Sc3Mg2Ir (Cmmm) by DFT-r2SCAN -> shortest Sc–Ir distance 2.78 Å, shortest Sc–Mg distance 2.88 Å
MnSb$_4$O$_6$Cl$_2$ (P2$_1$2$_1$2$_1$) by r²SCAN+U -> shortest Sb–O distance 1.96 Å, shortest Mn–O distance 2.12 Å, shortest Mn–Cl distance 2.50 Å, shortest Sb–Cl distance 3.10 Å